first transition state in the aqueous cleavage of the Si-O bond of Si(OSiH3)F2-OSiH3 (a cluster model of SiO2) by F⁻ with NH4⁺, 3 further explicit waters, etchant at 1 mol/L, its parts already together, associative path; at this point: Si-F forms
functional: ωB97M-V/SMD//B3LYP-D4
Wiberg bond order between the central Si and the leaving O: 0.75
charge of the central Si in Knizia's intrinsic atomic orbital scheme: 2.02 e
IAO atomic charge on the departing O atom: -1.01 e
bond order (Wiberg) of the nascent Si–F bond: 0.17

the first intermediate in the aqueous cleavage of the Si-O bond of Si(OH)3-OCH3 (a cluster model of deposited SiO2) by water, 3 further explicit waters, in pure water, associative path; at this point: adduct
functional: ωB97M-V/SMD//B3LYP-D4
Wiberg bond order between the central Si and the leaving O: 0.61
charge of the central Si in Knizia's intrinsic atomic orbital scheme: 1.89 e
IAO atomic charge on the departing O atom: -0.75 e